DFT results

crystal, space group, case, theory, remark, γ_surf [J/m2], measured
face-centered cubic Pd(111) slab, -, 20.5 Å slab, PET-OMat-S (machine-learned potential), -, 1.3, "Pd (fcc, Fm-3m): mean surface energy 2.1 J/m²"
Al3 Pt2(10-10) slab, #164, 14.6 Å slab, PET-MAD-S 1.6 (machine-learned potential), -, 2.0, -
LiAg2Cd, Fm-3m, "(110) surface, 9.1 Å film", GGA-PBE, doubtful: it includes the strain energy of another functional's geometry, 0.7, -
Ca1 Ge1 Li2 O4(100) slab, #121, 12.8 Å slab, PBE+D3(BJ), doubtful: it includes the strain energy of another functional's geometry, 1.3, -
wurtzite MgTe, P63mc, "(10-10) surface, 16.0 Å film", WC, doubtful: it includes the strain energy of another functional's geometry, 0.3, -
Si2 Ti1 Zr1(010) slab, #31, 13.5 Å slab, PW91, doubtful: it includes the strain energy of another functional's geometry, 2.4, -
C1 Ge1 Si2(11-20) slab, #156, 5.1 Å slab, MACE-MPA-0 (machine-learned potential), -, 0.8, -
PbFCl-type SrFBr(100) slab, -, 8.4 Å slab, PET-MAD-S 1.6 (machine-learned potential), -, 0.5, -
Nb3 Ta1(110) slab, #225, 9.4 Å slab, GGA-PBEsol, doubtful: it includes the strain energy of another functional's geometry, 2.4, -
C49 HfSi2(110) slab, -, 14.3 Å slab, PW91, doubtful: it includes the strain energy of another functional's geometry, 1.9, -
LaYO3, C2/m, "(010) surface, 5.7 Å film", SevenNet-0 (machine-learned potential), -, 1.1, -
Hg1 S1 Se1 Zn1(11-20) slab, #156, 4.0 Å slab, rSCAN, doubtful: it includes the strain energy of another functional's geometry, 0.2, -
β-Ga2O3(100) slab, #12, 18.2 Å slab, GGA-PBE, -, 0.5, -
In2Ga3Sb5, Imm2, "(100) surface, 4.4 Å film", WC, doubtful: it includes the strain energy of another functional's geometry, 0.4, -
GaPO4, C2221, "(110) surface, 9.9 Å film", GGA-PBE, doubtful: it includes the strain energy of another functional's geometry, 0.6, -
orthorhombic RuB2(100) slab, -, 4.3 Å slab, rVV10, doubtful: it includes the strain energy of another functional's geometry, 2.9, -
Nb1 P2 Ta1(100) slab, #44, 8.3 Å slab, GGA-PBE, -, 2.4, -
L10 NiPt, P4/mmm, "(110) surface, 15.4 Å film", SevenNet-l3i5 (machine-learned potential), -, 2.0, -
Li2Au3Sn, C2/m, "(010) surface, 6.3 Å film", SevenNet-0 (machine-learned potential), -, 0.5, -
Mo1 Nb1(110) slab, #141, 6.7 Å slab, optB88-vdW, doubtful: it includes the strain energy of another functional's geometry, 2.7, -
rock-salt InP(110) slab, #225, 3.9 Å slab, GGA-PBE, -, 0.4, "InP (F-43m): surface energy 0.86 J/m² ((110) face, fracture surface energy)"
Co1 Ni1 Pd1(110) slab, #107, 3.7 Å slab, GGA-PBE, doubtful: it includes the strain energy of another functional's geometry, 2.1, -
Mg2Cu2SnSb, Pmn21, "(100) surface, 8.7 Å film", PET-OMat-S (machine-learned potential), -, 0.8, -
Mo1 Si4 W1(100) slab, #12, 4.1 Å slab, PET-OMAD-S (machine-learned potential), -, 2.4, -
As2 Ca1 Ga2(11-20) slab, #166, 8.1 Å slab, PW91, doubtful: it includes the strain energy of another functional's geometry, 0.7, -
BaNi2As2, C2/m, "(010) surface, 8.4 Å film", GGA-PBEsol, doubtful: it includes the strain energy of another functional's geometry, 0.8, -
galena (PbS), -, "(001) slab, 15.0 Å slab", GGA-PBEsol, -, 0.3, -
Ge1 Pd1 Pt1 Si1(010) slab, #11, 3.6 Å slab, GGA-PBE, -, 0.9, -
Al9 Nb2 Ti1(100) slab, #12, 13.6 Å slab, r2SCAN+rVV10, doubtful: it includes the strain energy of another functional's geometry, 2.0, -
Al1 As1 In1 Sb1(11-20) slab, #160, 6.4 Å slab, GGA-PBEsol, -, 0.5, -
rock-salt YN(001) slab, #225, 9.8 Å slab, GGA-PBEsol, doubtful: it includes the strain energy of another functional's geometry, 1.1, -
Pb1 Sn1 Te3(11-20) slab, #160, 8.7 Å slab, optB88-vdW, doubtful: it includes the strain energy of another functional's geometry, 0.3, -